Calculations on Cu₂ZnO₄ (Fd3̄m) with HSE06 yield a largest atomic moment of 1.11 μB, a magnetisation of 0.66 T and a lead of parallel spins over the best other order of 17 meV per magnetic atom.
With r2SCAN, we obtain for CuGa3O5 (P-3m1) a formation energy of -1.8 eV per atom.
With r2SCAN, we obtain for cubic BaNbO₃ a calculated band gap of 0.0 eV.
With r2SCAN+rVV10, we obtain for CdAs₂ (I4₁22) a net magnetic moment of 0.0 μB per atom.
Calculations on Sr₂Hf₂S₇ (C2/m) with r2SCAN+rVV10 yield a formation energy of -1.7 eV per atom.
With r2SCAN+U, we obtain for Fe3GaO4F4 (Pm) a gain of a spin spiral over the lowest collinear order of 9.0 meV per magnetic atom, a twist of the spin spiral of 314 ° per nm, a period of the spin spiral of 11 Å and an angle from collinear of the spiral's nearest spins that turn of 84 °.
With r2SCAN+rVV10, we obtain for In₃SbS₄ (Pmn2₁) a net magnetic moment of 0.0 μB per atom.
With r2SCAN, we obtain for Mg₃Ru₂In₅ (C2/m) (spin-unpolarized) a density of 5.91 g/cm³, a cohesive energy of 3.10 eV/atom and a states at Fermi level of 0.375 per eV per atom.
With r2SCAN+rVV10, we obtain for CuSnOF₇ (P1̄) a volume of 13 Å³ per atom.
With r2SCAN, we obtain for Cu2Be2GeO5 (P-1) a volume of 11 Å³ per atom.
Calculations on WOsC (P6₃mc) with r2SCAN yield a volume of 12 Å³ per atom.
Calculations on V₂O₅ (Pnma) with r2SCAN+rVV10 yield a formation energy of -2.5 eV per atom. Experimentally, V2O5 (Pmmn) has a formation enthalpy of -1552.4 kJ/mol.
With r2SCAN, we obtain for a (213̄0)-oriented surface of Nb₂Mn₃Si (P6₃/mmc) a work function of 3.9 eV.
With r2SCAN, we obtain for ZnAl₂B₂ON₄ (P2₁) a formation energy of -1.5 eV per atom.
Calculations on Rb₃Hg₃Cd (C2/m) with r2SCAN yield a volume of 39 Å³ per atom.
Calculations on GaC (C2) with r2SCAN+rVV10 yield a net magnetic moment of 0.0 μB per atom.
With r2SCAN, we obtain for ZnAl₂Se₄ (I4₁/a) a net magnetic moment of 0.0 μB per atom.
Calculations on Cr7MnSi16 (P4/mmm) with r2SCAN yield a density of 5.18 g/cm³, an energy above competing phases of 10 meV/atom, a cohesive energy of 4.52 eV/atom and a states at Fermi level of 0.03 per eV per atom.
Calculations on LaMg2Pt (Cmcm) (no spin) with r2SCAN yield a formation energy of -0.8 eV per atom.
With r2SCAN, we obtain for ZnAl₂SiN₄ (P2₁) a density of 4.08 g/cm³, an energy above competing phases of 13 meV/atom and a cohesive energy of 5.35 eV/atom.
Calculations on YMo₂Mn (I4/mmm) with r2SCAN yield a calculated band gap of 0.0 eV.
With r2SCAN, we obtain for CoNi₄Cu (Pmmm) a bulk modulus of 210 GPa.
Calculations on PrNd₃ (I4/mmm) with r2SCAN yield a shear modulus of 16 GPa and a Young's modulus of 42 GPa.
Calculations on CoPd₂Be₃ (P3̄m1) with r2SCAN yield a formation energy of -0.4 eV per atom.
With r2SCAN, we obtain for Mg₂Ti₃ (C2/m) a formation energy of 0.0 eV per atom.
Calculations on a (210)-oriented surface of cubic Cs₃Sb with r2SCAN+rVV10 yield a surface energy of 0.3 J/m².
Calculations on NaBaB11C (Imm2) with r2SCAN+rVV10 yield an energy above competing phases of 39 meV/atom.
Calculations on CoMoF₅ (I4̄) with r2SCAN+U yield a gain of a spin spiral over the lowest collinear order of 2.4 meV per magnetic atom, a twist of the spin spiral of 401 ° per nm, a period of the spin spiral of 9 Å and an angle from collinear of the spiral's nearest spins that turn of 41 °.
With r2SCANh, we obtain for V₃O₄ (I4₁/amd) a net magnetic moment of 0.0 μB per atom.
Calculations on Fe2PdPt (P4/mmm) with r2SCAN yield a net magnetic moment of 1.8 μB per atom.
Calculations on KAl₂₃O₃₄ (Amm2) with HSE06 (remark: without LO-TO splitting) yield a highest zone-center phonon frequency of 1066 cm⁻¹.
Calculations on Mn₅P₂Te₂ (P3̄m1) with r2SCAN yield a largest atomic moment of 4.32 μB, a magnetisation of 0.00 T and a lead of parallel spins over the best other order of -297 meV per magnetic atom.